According to r²SCAN, Nb on Cu's site in CuAl2 (space group I4/mcm) (remark: not checked against measurements) has a formation energy above that of the most favorable Nb site, at the Cu-rich extreme where the formation energy of a native defect falls to zero of 2.31 eV, a formation energy above that of the most favorable Nb site, at the Al-rich extreme where the formation energy of a native defect falls to zero of 0.97 eV and a formation energy relative to the most stable Nb site, at the midpoint of the chemical potential range of 1.64 eV.

At the r²SCAN level, hexagonal trisilicon tetranitride (11-20) (space group No. 176) (β-Si3N4-type structure, 19.0 Å slab, relaxed in the 1×1 cell, a cut that shares one atomic plane's atoms between the two sides, with N outermost on both sides) (remark: may be a surface state) shows an ionisation potential (vacuum level minus highest occupied level) of 5.21 eV.

At the DD-r²SCAN level, a Si interstitial in 4H-carborundum (net spin 1 μB at charge -1 and 0 μB at charge -2) (remark: one charge is never the lowest (negative U)) shows a generalized coordinate change ΔQ, charge states -1/-2 of 1.39 amu^½ Å and a largest atomic displacement between the -1 and -2 charge states of 0.17 Å.

According to ωB97M-V//PBE0-D3(BJ), the gas-phase reaction Ru(C6H6)(chd) → Ru(chd) + C6H6 (chd: 1,3-cyclohexadiene) (remark: not checked against measurements; unsure, as CCSD(T) disagrees) has an enthalpy of reaction at 298 K of 298.5 kJ/mol.

According to PBE0-D3(BJ)/SMD//B3LYP-D4, the aqueous Sc(OH)2(H2O)-OSc(OH)2(H2O) + H2O2 reaction (Sc–O cleaved, etchant O–O bond preserved, Sc2O3 cluster model) (3 further explicit waters, etchant at 1 mol/L, a path on which the metal first binds the new group) (remark: this method missed its lab check; the metal has fewer neighbors than in many solids, so may react far more easily than its film; the metal may hold too few waters; ωB97M-V's barriers on metals are below measured ones; forms with a further bridge, which can be much lower, were left out) has a maximum Gibbs energy rise from the reactants or any minimum to a later transition state at 25 °C of 35.6 kJ/mol and a log10 of the per-bond transition state theory rate in s⁻¹ at 25 °C in 1 M etchant of 6.5.

According to PBE0-D3(BJ)/SMD//B3LYP-D4, OH⁻ attack on a Si(GeH3)2(OH)-GeH3 cluster representing SiGe with Si–Ge bond rupture in aqueous medium (3 further explicit waters, etchant at 1 mol/L, associative path) (remark: this method missed its lab check) has a G_rel of the product complex (25 °C, reference: infinitely separated reactants) of -65.2 kJ/mol.

According to r²SCAN, Te-doped InAs (F-43m, 6.6×10²⁰ cm⁻³, 3.7% of As sites substituted) (periodic array of neutral dopants, at the undoped r2SCAN+rVV10 lattice, no spin-orbit coupling) (remark: the same calculation in HSE06 missed its lab check) has a calculated shift in bandgap energy from the undoped to the doped crystal (host-like band edges) of 0.038 eV.

At the B2GP-PLYP-D3(BJ)//ωB97X-D3(BJ) level, the gas-phase dissociation Me2S2 → SMe + SMe (parent molecule: dimethyl disulfide) (remark: not checked against measurements) shows a bond dissociation energy (BDE) at 0 K of 2.63 eV.